[DFT (PBEsol)] Ag5NI2 (space group R-3m): V/N = 21.5 A^3/atom